With r2SCAN, we obtain for tetragonal MgZrNi₂Sb₂ [I4̄2d, #122] an electron mass m* in the basal (ab) plane of 0.52 m0 and an effective electron mass in the c direction of 6.7 m0.
With r2SCAN, we obtain for orthorhombic La₁₂GeSi₅ [Immm, #71] a mean atoms-in-molecules (AIM) charge on La of 0.86 e, a mean atoms-in-molecules (AIM) charge on Ge of -2.05 e and a mean atoms-in-molecules (AIM) charge on Si of -1.64 e.
Calculations on rhombohedral NiSe [R3̄m, #166] with r²SCAN+rVV10 yield an interband imaginary permittivity ε″ at 3 eV of 2.0 and an interband imaginary permittivity ε″ at 5 eV of 5.1.
With r2SCAN, we obtain for monoclinic La₂PdGe [P2₁/m, #11] an elastic tensor component C11 of 86.9 GPa, an elastic tensor component C12 of 44.7 GPa, an elastic tensor component C13 of 52.6 GPa, an elastic tensor component C22 of 97.7 GPa, an elastic tensor component C23 of 57.2 GPa and an elastic tensor component C33 of 97.4 GPa.
Calculations on CoZnSb [F-43m] with r2SCAN yield a shortest Co–Sb bond length of 2.53 Å and a shortest Co–Zn bond length of 2.53 Å.
Calculations on tetragonal NbPd₈ [I4/mmm, #139] with r2SCAN yield a λ at the reflectance dip of 600 nm and a reflectance at the dip of 62 %.
With HSE06, we obtain for orthorhombic Cu₂S [Pnma, #62] a computed bandgap energy of 0.85 eV. When Cu2S (phase not stated) is measured, the band gap is 1.2 eV (0 K).
With r²SCAN+rVV10, we obtain for C11H21AuCl4N2 [Cmc21] a convex hull distance ΔE_hull of 132 meV atom⁻¹, an energy of cohesion of 4.15 eV/atom, a mass density of 2.11 g/cm³ and a SOC-corrected formation energy of -0.243 eV/atom.
With r2SCAN, we obtain for orthorhombic Y₂MgAl₂ [Cmmm, #65] a hyperbolic bandwidth of 0.00 eV and an average interband ε₂ between 800 and 2500 nm of 23.
Calculations on FeCo7Ir2 [P-1] with r2SCAN yield a number of electrons in occupied 3d states per Fe atom of 6.6, an occupied Fe 3d band centre relative to EF of -3.16 eV, a number of electrons in occupied 3d states per Co atom of 7.7, an occupied Co 3d band centre relative to EF of -2.88 eV, a number of electrons in occupied 5d states per Ir atom of 8.1 and an occupied Ir 5d band centre relative to EF of -3.72 eV.
With r2SCAN, we obtain for monoclinic Hf₄NiAuP₂ [Pm, #6] a density of states at the Fermi level of 0.55 per eV per atom.
Calculations on monoclinic Cs₂TlInI₄ [P2/m, #10] with r²SCAN+rVV10 shifted to the HSE06 gap yield a refractive index along c* at a wavelength of 589 nm of 2.08, a refractive index along the a axis at 589 nm of 2.11 and an index of refraction for b-polarized light (589 nm) of 2.11.
Calculations on tetragonal Y₂Ir₄CuGe₃ [P4̄m2, #115] with r2SCAN yield a principal component of the electric field gradient at the yttrium site of 2.27 ×10²¹ V/m², an EFG asymmetry parameter η at the Y site of 0.06, a principal component of the electric field gradient at the copper site of -1.54 ×10²¹ V/m², an EFG asymmetry parameter η at the Cu site of 0.00, a magnitude of the Cu quadrupole coupling constant of 8.20 MHz and a highest pure quadrupole resonance frequency of copper of 4.10 MHz.
Calculations on tetragonal CsBaPaS₄ [I4mm, #107] with r²SCAN+rVV10 yield a density of states effective mass for electrons of 7.9 m0, an effective density of states for electrons at T = 300 K of 5.6e+20 cm^-3, an energy separation to the next conduction band of 0.00 eV, a hole mass of 1.0 m0, a hole DOS effective mass of 1.6 m0 and a valence-band effective DOS at 300 K of 5.1e+19 cm^-3.
With r2SCAN, we obtain for hexagonal Hf₆CrSb₂ [P6̄2m, #189] a density of states at the Fermi level of 0.53 per eV per atom.
Calculations on orthorhombic Ca₆Mg₅Zn [Cmmm, #65] with r2SCAN yield a hyperbolic bandwidth of 0.00 eV and an average interband ε₂ between 800 and 2500 nm of 8.1.